compound; symmetry; theory; magnetic moment per atom [μB/atom]
Zn7Si3O12Te; #218; r²SCAN; 0.00
Ba5In4Sn4Br2; R-3m; r²SCAN+rVV10; 0.00
Ta2NbW5Os; C2/m; r²SCAN; 0.00
Zn2Ga4Se5S3; P21; r²SCAN; 0.00
Bi2Rh2Hf3; #139; r²SCAN; 0.00
Be5Ge2Si3N10; #4; r²SCAN; 0.00
CsFe4Al7O17; P63/mmc; r²SCAN+U; 0.00
Sr3Zn3Te2O12; Ia-3d; r²SCAN+rVV10; 0.00
Ga13Co3K2; #51; GGA-PBEsol; 0.00
ScMg15BiSi7O32; #8; r²SCAN0; 0.00
SrSn2Bi; Cmcm; r²SCAN+rVV10; 0.00
PbBaSe2; #227; r²SCAN; 0.00